Calculated properties

crystal & method & remark & result \\
\hline
hexagonal Ta2AlC(0001)/cubic cadmium telluride (110) stack & r2SCAN+rVV10 & this method failed a lab check: work of separation & separation work 2.10 J/m2 \\
rock-salt scandium bismuthide & r2SCAN & - & Wad on MgO(001) (r2SCAN) 0.37 J/m2; r2SCAN interfacial energy with MgO(001) 1.24 J/m2; r2SCAN adhesion-to-cohesion ratio on the (001) surface of MgO 0.36 \\
P63/m Si3N4(0001) on P63/mmc BN(0001), fit 2 & r2SCAN+rVV10 with HSE06 band edges & - & hole barrier from the film into the substrate 0.291 eV; electron barrier from the substrate into the film 0.565 eV \\
t-HfO2(100)/titanium dioxide (110) (P4_2/mnm) stack & r2SCAN+rVV10 & - & separation work 1.47 J/m2; shortest nearest-neighbor distance across the interface 1.73 Å; dipole potential step across the interface -1.46 eV \\
face-centered cubic gold(111)/cubic antiperovskite Sr3BiN(100) stack, coincidence cell 3 & r2SCAN+rVV10 & - & shortest nearest-neighbor distance across the interface 2.09 Å; dipole potential step across the interface 2.97 eV \\
orthorhombic Pd7Se4(010)/rhombohedral germanium telluride (11-20) interface & r2SCAN+rVV10 with HSE06 band edges & this method failed a lab check: a barrier's change between two metals on one substrate & electron injection barrier 0.852 eV \\
rhombohedral PdCoO2(0001)/cubic platinum diphosphide (100) stack & r2SCAN+rVV10 & - & shortest nearest-neighbor distance across the interface 2.17 Å; dipole potential step across the interface -0.886 eV \\
hexagonal titanium diboride (0001)/tetragonal calcium molybdate (001) stack, coincidence cell 2 & r2SCAN+rVV10 & this method failed a lab check: work of separation & separation work 3.07 J/m2 \\